According to SCAN, a freestanding sheet of GeBi2Te4 (uniaxial strain of +2% parallel to the shortest primitive vector) has a calculated minimum direct band gap of 0.544 eV.
According to HSE03, a freestanding sheet of ordered W0.5Mo0.5Te2 (uniaxial strain of +6% parallel to the shortest primitive vector) has a calculated minimum direct band gap of 1.115 eV.
At the GW (G0W0 from LDA) level, monoclinic indium monoselenide shows a calculated minimum direct band gap of 1.783 eV. As measured, InSe (layered) has a smallest direct gap of 1.42 eV (optical).
At the DFT-PBE level, ordered Sc0.5Al0.5N [C2/m] shows a calculated minimum direct band gap of 1.710 eV.